DFT results

compound; space group; case; theory; remark; result
ordered Ga1.5Al0.5O3; Cm, No. 8; biaxially strained by -0.8% in the (001) plane; PBEsol; -; "distance from Ga to its farthest first-shell neighbor 2.080 Å; out-of-plane strain normal to (001) 0.512 %"
ordered ZnSe0.25Te0.75; I-42m, No. 121; -; PET-MAD-S 1.6 (machine-learned potential); -; mean atomic volume 27 Å^3/atom
GaAl3B2N6; P3m1; -; PBEsol; -; electron effective mass 0.41 mₑ
copper mercury arsenide (CuHg4As3); P-6m2, No. 187; -; PET-OMat-S (machine-learned potential); -; E_f 0.2 eV per atom
platinum digermanide; I4/mmm, No. 139; -; LDA; doubtful: it includes the strain energy of another functional's geometry; energy relative to the Pnnm phase 396.0 meV/atom
β-nickel monoaluminide; -; -; PBEsol; -; "density of states within about 0.2 eV of the Fermi energy 0.414 states/eV per atom; mean Fermi velocity ⟨v_F⟩ 7.348 10⁵ m/s; energy relative to the CuPt-type phase -256.3 meV/atom"
ordered InP0.25As0.25Sb0.5; Cm, No. 8; biaxially strained by +2% in the (001) plane; PBEsol; doubtful; density of states within about 0.2 eV of the Fermi energy 0.040 states/eV per atom
In2NiF5; Cmcm; -; PBE+U; -; "a 9.662 Å; lattice parameter b 5.897 Å; length of lattice vector c 8.386 Å"
intermetallic Fe2Pd; P-6m2, No. 187; -; SevenNet-l3i5 (machine-learned potential); -; mean atomic volume 14 Å^3/atom
MgZnS2; P4/mmm; -; PET-MAD-S 1.6 (machine-learned potential); -; mean atomic volume 17 Å^3/atom
TaMo2; Fmmm; +1.5% biaxial strain in the (001) plane, other dimensions held; EAM (force field); -; "energy difference ΔE with respect to the unstrained lattice 12.08 meV/atom; average in-plane normal stress (+ tensile, − compressive) 7.615 GPa"
NbSnO4; Cmmm; -; vdW-DF2; -; density of states within about 0.2 eV of the Fermi energy 0.298 states/eV per atom
ZrTiWSi6; P2; +1.5% biaxial strain in the (001) plane; PBEsol; -; "density of states within about 0.2 eV of the Fermi energy 0.266 states/eV per atom; energy difference ΔE with respect to the unstrained lattice 8.389 meV/atom; average in-plane normal stress (+ tensile, − compressive) 6.073 GPa"
intermetallic RuMo4; I4/mmm, No. 139; -; MACE-MPA-0 (machine-learned potential); -; mean atomic volume 16 Å^3/atom
zirconium tin selenide (ZrSnSe4); P-3m1, No. 164; biaxially strained by +2.4% in the (0001) plane; MACE-MPA-0+D3(BJ) (machine-learned potential); -; mean atomic volume 26 Å^3/atom
TaW3S6Se2; Imm2, No. 44; -; PBE+D3(BJ); -; mean atomic volume 18 Å^3/atom